Simulation summary

When Na$_2$ThPbSeS$_3$ in Pm is calculated with DFT-PBEsol, the cell volume per atom is 25.2 Å3/atom. We ran r2SCAN+D3(BJ) on Au2Ga2Se3S in Pm and found that its cell volume per atom is 24.2 Å3/atom. We ran hybrid DFT (HSE06) on Ag3Sc2Au2Zn in P-4m2 and found that its cell volume per atom is 18.0 Å3/atom. When MgYPt$_2$ in Fm-3m is calculated with TM, the cell volume per atom is 18.4 Å3/atom. We ran DFT-PBEsol on AlVO4 in F-43m and found that its cell volume per atom is 21.1 Å3/atom. When Mg$_2$STe in I-42d (at 3 GPa) is calculated with DFT (r2SCAN), the cell volume per atom is 26.1 Å3/atom. We ran DFT (r2SCAN) on Hf$_2$GaSb$_3$ in P-4m2 (at 3 GPa) and found that its cell volume per atom is 21.5 Å3/atom. When CuHg$_2$AlSe$_4$ in I-42m is calculated with DFT (r2SCAN), the cell volume per atom is 25.3 Å3/atom. When Sb$_2$OSTe in C2/m is calculated with HSE06+D3(BJ), the cell volume per atom is 22.9 Å3/atom. We ran DFT-PBEsol on Fr$_2$Cs$_3$RbH$_6$ in Cm and found that its cell volume per atom is 30.3 Å3/atom. When TiNbAu in P4/nmm (+2.4% uniaxial strain along [100]) is calculated with hybrid DFT (HSE06), the cell volume per atom is 17.3 Å3/atom. We ran DFT (r2SCAN) on AgZnVO$_4$ in I-4 and found that its cell volume per atom is 15.2 Å3/atom. When Ir$_8$PdPt in P4/m is calculated with AM05, the cell volume per atom is 14.1 Å3/atom. When KPd$_2$P$_2$ in I4/mmm is calculated with HISS, the cell volume per atom is 22.0 Å3/atom. We ran DFT (r2SCAN) on Li$_2$MgBr$_4$ in Cmmm and found that its cell volume per atom is 23.7 Å3/atom. When tetragonal MgCuO2 (magnesium copper oxide) in P4/mmm, No. 123 is calculated with BLYP, the cell volume per atom is 10.8 Å3/atom.